Simulation summary

When tetragonal CaAg$_2$S$_4$ (I4$_1$/a, No. 88) is calculated with PBEsol, the Hill-averaged shear modulus G$_H$ is 15.80 GPa, the Hill Young's modulus E$_H$ is 43.34 GPa, the c$_{11}$ is 67.55 GPa, the c$_{12}$ is 33.74 GPa, the c$_{13}$ is 56.31 GPa and the c$_{33}$ is 133.8 GPa.

When monoclinic BeCu$_2$GeTe$_2$Se$_2$ (C2, No. 5) is calculated with PET-OMat-S (machine-learned potential), the Hill-averaged shear modulus G$_H$ is 27.74 GPa, the Hill Young's modulus E$_H$ is 71.40 GPa, the max. Γ phonon freq. (computed cell) is 440.8 1/cm, the mixing energy relative to BeCu$_2$GeTe$_4$ and BeCu$_2$GeSe$_4$ in the I$\bar{4}$ structure is 21.31 meV atom⁻¹, the ν (Hill average) is 0.287 and the v$_L$ (polycrystal) is 4.106 km s⁻¹.